crystal & symmetry & system & theory & remark & result \\
\hline
PtPdIn & C2/m, #12 & under +3.6% shear between [010] and [001] & HSE06 & - & electronic density of states near the Fermi level (within about 0.2 eV) 0.242 states/eV per atom; strain energy 4.380 meV/atom; shear stress 2.387 GPa \\
YZrIn2 & Fm-3m, #225 & - & PBEsol & - & electronic density of states near the Fermi level (within about 0.2 eV) 1.229 states/eV per atom; mean Fermi velocity ⟨vF⟩ 2.807 10⁵ m/s; directionally averaged bare plasma frequency 4.283 eV; direction-averaged ρλ 11.49 10⁻¹⁶ Ω m² \\
ZrRh2Au & P4/mmm, #123 & fixed ZrRh2Cu cell & r²SCAN & - & electronic density of states near the Fermi level (within about 0.2 eV) 0.705 states/eV per atom; mean Fermi velocity ⟨vF⟩ 3.649 10⁵ m/s \\
GaAl3N2Sb2 & P3m1 & - & MS1 & doubtful: it relaxed to a cell whose proportions differ from the given one's by over 8% & electronic density of states near the Fermi level (within about 0.2 eV) 0.323 states/eV per atom \\